1. Sc(acac)2 adsorbed on Al/Sc-terminated Al3Sc(111), acac: acetylacetonate: rev-vdW-DF2 nearest surface Al distance from adsorbate Sc 2.77 Å, d_min(Sc_ads-Sc_surf) 3.67 Å, nearest surface Sc distance from adsorbate C 2.44 Å, nearest surface Al distance from adsorbate C 2.30 Å, nearest surface Al distance from adsorbate O 1.88 Å, nearest surface Sc distance from adsorbate O 2.36 Å